DFT results

crystal  space group  functional  E_f [eV atom⁻¹]
Sc₄GeBr₆  Pbam, No. 55  r²SCAN+rVV10  -1.68